Cs3CuF6 [P-1] | PBEsol (remark: doubtful) | hole mass (harmonic mean over directions): 1.934 m_e
AlGa$_4$P$_3$As$_2$ [R3m, #160], +3% biaxial strain parallel to (10$\bar{1}$0) | r²SCAN | lowest optical phonon at the zone centre (negative if imaginary): 49.43 cm⁻¹
B5N2P2As [Imm2] | r²SCAN (remark: without LO-TO splitting) | top optical phonon: 933 cm-1
AlSc$_3$N$_4$ [Pm$\bar{3}$m, #221], -1.5% uniaxial deformation along [001] | HSE06 | theoretical smallest direct gap: 1.380 eV | energy relative to the unstrained cell: 2.937 meV/atom | uniaxial stress, positive in tension: -5.867 GPa
BeMg$_2$O$_3$ [Cc, #9] | MACE-MPA-0 (machine-learned potential) | shear modulus (Hill average): 64.83 GPa | Young's modulus (Hill average): 167.7 GPa | Poisson's ratio (Hill average): 0.294 | longitudinal speed of sound in a polycrystal: 8.841 km/s | transverse speed of sound in a polycrystal: 4.779 km/s | elastic Debye temperature: 729.9 K
InZn$_3$LaEu [P3m1, #156] | HSE06 | energy of formation: -0.40 eV/atom
In2AlNAs2 [I-4m2] | PBEsol | elastic constant C44: 42.25 GPa | Poisson's ratio (Hill average): 0.312 | Vickers hardness (empirical estimate): 5.132 GPa | longitudinal speed of sound in a polycrystal: 4.806 km/s | transverse speed of sound in a polycrystal: 2.512 km/s | elastic Debye temperature: 300.4 K
LaSr4 [R-3m] | HSE06 | theoretical band gap: 0.00 eV
PtBa$_2$Si [R3m, #160] | r²SCAN | lattice constant a: 4.364 Å | lattice constant c: 27.13 Å | density: 5.543 g/cm³ | mean distance to the nearest neighbour: 2.921 Å
In$_3$Nb$_2$HfTi$_6$ [Cmmm, #65], -2.4% biaxial strain parallel to (001) | PET-OMat-S (machine-learned potential) | lowest optical phonon at the zone centre (negative if imaginary): 62.25 cm⁻¹
In<sub>4</sub>AlGaAs<sub>4</sub>Sb<sub>2</sub> [P1] | HSE06 | mean electron mass: 0.04 m_e
AlGaN$_2$ [Pmmn, #59] | DD-RSH-CAM | theoretical band gap: 4.07 eV
Ge$_2$O$_3$ [R$\bar{3}$, #148] | r²SCAN | theoretical smallest direct gap: 3.893 eV
Mg$_2$Sr$_3$BaSb$_2$As$_2$ [Cm, #8] | HSE06 | volume: 32.6 Å³/atom
MgAuCaSi$_2$ [I$\bar{4}$m2, #119] | PBEsol | volume: 18.9 Å³/atom
Au$_2$YGe$_2$ [I4/mmm, #139], at 3 GPa | PBEsol | volume: 18.9 Å³/atom